Simulation summary

The point defect Ga_Sn in ordered Sn₀.₂₅Ge₀.₇₅Se₀.₇₅Te₀.₂₅ [R3m, #160] (1-in-4 replacement) was studied in r2SCAN meta-GGA, where its substitution energy equals 0.13 eV. Within r2SCAN meta-GGA, the point defect Br_Se (site 3 of 3) in Sc₆BSe₅ [C2/m, #12] (1-in-15 replacement) is found to have a substitution energy of 1.22 eV. The point defect Sn_Rh in VRh₃ [Pm3̄m, #221] (1-in-24 replacement) was studied in DFT (PBEsol), where its substitution energy equals 0.12 eV. Within SOGGA, the point defect Au_Cd in Y₂CdGe₂ [P4/mbm, #127] (1-in-6 replacement) (remark: doubtful: it includes the strain energy of another functional's geometry) is found to have a substitution energy of -0.29 eV.